formula & symmetry & system & functional & calculated Eg [eV] & experiment \\
\hline
monoclinic BaCaAl₂O₅ & Cm & on the lattice of SrCaAl2O5 & sX-LDA & 4.0 & - \\
NiAs-type niobium(II) sulfide & - & +1.5% uniaxial strain along [1-100] & r²SCAN & 0.0 & - \\
trigonal Gd₂Pd₆In & P3̄m1 & - & EV93 & 0.0 & - \\
paraelectric lithium metaniobate & - & - & mBEEF & 3.0 & LiNbO3 (trigonal, R3c): band gap = 4.2 eV (single crystal) \\
orthorhombic Mg₂La₃Sn & Cmmm & - & PBEsol & 0.0 & - \\
orthorhombic CoFe₃N₄ & Fmm2 & - & r²SCAN & 0.0 & - \\
CrRuP & Pnma & at 7.5 GPa & r2SCANh & 0.5 & - \\
tetragonal NiFe & P4₂/mmc & started as Pmmm & r2SCAN+rVV10 & 0.0 & - \\